First-principles data

Calculations on Co<sub>2</sub>RuGeSi<sub>2</sub> [P4mm] with PET-OMat-S (machine-learned potential) yield a lowest q = 0 optical phonon frequency ν<sub>opt</sub> (minus sign if imaginary) of 77.96 cm-1.
With DFT-LDA, we obtain for BeCa [Pmma] a calculated band-gap energy of 0.00 eV.
With DFT (PBEsol), we obtain for Al<sub>2</sub>IrRu<sub>2</sub>Ti [Cmmm] a θ<sub>D</sub>^el of 482.9 K.
With DFT (PBEsol), we obtain for ZrGa2Al [P4/mmm] a lattice parameter along the a axis of 4.089 Å, a c of 3.999 Å, a crystal density of 6.399 g/cc and an average nearest-neighbor distance ⟨d<sub>NN</sub>⟩ of 2.860 Å.